ZrTiCu [Cm] by DFT (PBEsol) → DOS within ~0.4 eV of EF 0.793 states/eV per atom